Computed values

When a neutral hafnium vacancy defect (Vac_Hf) (site 2 of 2) in AlGa2NiRh2Hf3 (Cm) (cell size N_atoms = 27) is calculated with r2SCAN+SOC, the average DOS within approximately ±0.4 eV of the Fermi level is 0.548 states/eV per atom.
When molybdenum replacing chromium (Mo_Cr) in C11b AlCr2 (I4/mmm) (10% Mo substitution) is calculated with MS0, the average DOS within approximately ±0.4 eV of the Fermi level is 0.629 states/eV per atom.